TiCu3Al2 (P6_3/mmc, No. 194), Zn substitutional on Al (Zn_Al), substitution level 1/12 by hybrid DFT (HSE06) → density of states N(E) averaged over approximately EF ± 0.4 eV 0.373 states/eV per atom
Mg2GeSiN4 (Pmn21), Fe substituting for Si, 1 in 4 by hybrid DFT (HSE06) → energy of substitution 4.63 eV
GaBAs2 (P3m1, No. 156), neutral As vacancy (V_As) (next to 1 B and 3 Ga), 36 atoms/cell by DFT (r2SCAN) (remark: doubtful: the moment doesn't fit the electron count, so bands are partly filled on this k-mesh) → net spin magnetization integrated over the cell 0.750 Bohr magnetons, largest local magnetic moment (spin contribution) 0.317 Bohr magnetons
(100) VCu3O6 surface (Cmc2_1, No. 36), d_slab = 7.9 Å by hybrid DFT (HSE06) → calculated E_gap 2.17 eV
SrScPt2Ga2 (P-3m1, No. 164) by DFT (r2SCAN) → heat of formation -1.06 eV/atom
Zr2Sn3S5Se5 (P3m1, No. 156), Cl substitutional on S (Cl_S) (site 3 of 5), substitution level 1/15 by r2SCAN+D3(BJ) → lattice parameter a 3.740 angstrom, c-axis lattice parameter 30.32 angstrom, average bond length at the dopant site (3 nearest neighbors) 2.757 angstrom, per-atom volume change ΔV/V0 0.069 %
Pt4Ag5 (I4/mmm), (110) surface, 12.0 Å film by r2SCAN+SOC → density of states N(E) averaged over approximately EF ± 0.2 eV 0.671 states/eV per atom
Pd3Cu5 (Cmmm), neutral Cu vacancy (site 2 of 3), 32-atom cell, Cu-rich by MACE-MPA-0 (machine-learned potential) → defect formation energy 1.22 eV
Sr2ScIr4Ge3 (P-4m2), Sb substituting for Ge (4-fold site), 1 in 12 by r2SCAN+D3(BJ)-ATM → density of states N(E) averaged over approximately EF ± 0.4 eV 0.344 states/eV per atom
Zr3Mn2Au (P4/mmm, No. 123) by hybrid DFT (HSE06) → density of states N(E) averaged over approximately EF ± 0.2 eV 0.414 states/eV per atom
CaAl2B2O7 (R32, No. 155), Ge substitutional on Al (Ge_Al), substitution level 1/8 by DFT (LDA) (remark: doubtful: it includes the strain energy of another functional's geometry) → energy of substitution 6.01 eV
Li3CeSb2 (P-3m1), (10-10) surface, 15.7 Å film by PBEsol+SOC → E_vac − EF 3.53 eV
Co5Ni2 (C2/m), (001) surface, 16.2 Å film by DFT (r2SCAN) → E_vac − EF 4.23 eV
CoNi3 (P-6m2), (11-20) surface, 7.4 Å film by SevenNet-0 (machine-learned potential) → E_surf 2.09 J m-2
InAlAsSb (Pmmn), (100) surface, 22.5 Å film by HISS → E_vac − EF 4.28 eV
TmHg (Pm-3m, No. 221) by PBEsol+D3(BJ)+U → density of states N(E) averaged over approximately EF ± 0.2 eV 3.944 states/eV per atom, average Fermi velocity 1.013 10⁵ m/s, degree of spin polarisation around EF -87.01 %, largest local magnetic moment (spin contribution) 1.360 Bohr magnetons
ordered Ru2Si0.75Ge0.25 (Pm, No. 6) by DFT (r2SCAN) → density of states N(E) averaged over approximately EF ± 0.4 eV 0.763 states/eV per atom, energy of mixing ΔE_mix (reference states: Ru2Si and Ru2Ge, both in space group Pnma) 3.943 meV/atom
NbNi2Sn, slab cut parallel to the (110) plane, film thickness ~11 Å by BEEF-vdW → E_vac − EF 4.72 eV
LiYS2 (I4_1/amd, No. 141) by DFT-PBEsol → calculated max. energy gap near EF 1.794 eV, calculated E_gap (HOMO-LUMO) 1.794 eV
hcp Ag, Nb at a substitutional site (Nb_Ag), x_Nb = 2.78% by OFR2 → density of states N(E) averaged over approximately EF ± 0.4 eV 0.386 states/eV per atom
(11-20) Cd2Hg2STe3 surface (R3m, No. 160), d_slab = 11.2 Å by SCAN+rVV10 → valence band maximum below the vacuum level 5.35 eV
Hf3InN (Cmcm, No. 63) by DFT-PBEsol → density of states N(E) averaged over approximately EF ± 0.4 eV 0.499 states/eV per atom
Zr2NbAu (P4/mmm) by MACE-MPA-0 (machine-learned potential) → bulk modulus K 113 GPa
Sr2La3ScSn2O12 (R3) by DFT (r2SCAN) → volume per atom 14.7 Å3/atom
(110) bcc Fe surface (Im-3m, No. 229), d_slab = 5.9 Å by DFT (LDA) → net magnetic moment μ 2.14 μ_B/atom
InAlGaP3 (Cm, No. 8) by PET-OMAD-S (machine-learned potential) → longitudinal sound velocity vl (polycrystalline) 5.433 km s⁻¹, isotropic aggregate VS 2.984 km s⁻¹, elastic Debye temperature θD 353.3 K
ZnMoF6, free-standing 2D crystal by DFT-PBEsol → valence band maximum below the vacuum level 5.85 eV
InGaAlSb3 (Pm), Cd substituting for Al (site 2 of 2), 1 in 4 by DFT-PBEsol → energy of substitution 0.52 eV
YMn2Al5 (I4/mmm, No. 139), neutral Mn vacancy (V_Mn), 32-atom simulation cell, with respect to the elemental phases by hybrid DFT (HSE06) (remark: doubtful: it includes the strain energy of another functional's geometry) → defect formation energy 1.12 eV
Sc8C3NS3 (R-3m, No. 166), In substitutional on Sc (In_Sc) (6-fold site), substitution level 1/16 by hybrid DFT (HSE06) → energy of substitution 4.16 eV
FeMnAl2 (P4/mmm, No. 123), Ni substitutional on Fe (Ni_Fe), substitution level 1/8 by GAM → density of states N(E) averaged over approximately EF ± 0.4 eV 0.949 states/eV per atom, degree of spin polarisation around EF -57.69 %
(11-20) MgPb2S2Se surface (P3m1, No. 156), d_slab = 4.1 Å by r2SCAN+rVV10 → valence band maximum below the vacuum level 5.43 eV